Simulation summary

wurtzite GaN (space group P63mc), vacancy of Ga, charge 0, spin 3/2, about C3v symmetry, nucleus: Ga with 4 N at 1.94 to 1.96 Å, 4.93 Å from the atom with the most spin
functional: PBEsol on HSE06 geometries
remark: the isotropic part lacks core polarization
isotropic hf interaction constant a of ⁶⁹Ga: -3.25 MHz
dipolar hyperfine coupling T(⁶⁹Ga) (A∥ = A$_{iso}$ + 2T): -0.07 MHz